DFT results

K₂Al₂SeSTe₂ (space group C2)
functional: DFT-HSE06
remark: doubtful: the cell and its end members may not have kept one structure
energy relative to the composition-weighted average of KAlSTe and KAlSeTe in their I212121 forms: -1.254 meV per atom